When In4BN4Sb [#160] (at 3 GPa) is calculated with r2SCAN+SOC, the average volume per atom is 16.1 Å³ per atom.
When CaTlInCl4 [Cm] is calculated with LDA (remark: doubtful: it relaxed to a cell whose proportions differ from the given one's by over 8%), the average volume per atom is 25.8 Å³ per atom.
When TiLi2N2 [#164] is calculated with r2SCAN, the average volume per atom is 8.7 Å³ per atom.
We ran HSE06 on ordered Cd0.8Hg0.2Te [#160] (at 8 GPa) and found that its average volume per atom is 30.6 Å³ per atom.
We ran PET-OMat-S (machine-learned potential) on Ni2PtCoFe2 [#99] (-2.4% biaxial strain in the (110) plane) and found that its average volume per atom is 11.8 Å³ per atom.
When RuKCs2H6 [#225] is calculated with r2SCAN, the average volume per atom is 17.7 Å³ per atom.
When Ag2AuZr [#119] is calculated with r2SCAN+SOC, the average volume per atom is 18.3 Å³ per atom.
We ran HSE06 on Sc2ZnO [#160] and found that its average volume per atom is 15.6 Å³ per atom.